- Q³ α-cristobalite SiO2(101) surface (4.9 SiOH nm⁻²), band of the bend of CH bonded to two C and Hf (the 6th highest in wavenumber of 7 such; one mode per cell) at the reacting site after the step O-H* + Hf(MeCp)2Me(OMe) → O-Hf(MeCp)Me(OMe)* + MeCpH, 1.6 nm² cell: DFT-PBEsol (remark: such values missed their lab check in r2SCAN+rVV10; the product may have lower forms) ν̃_harm 837 1/cm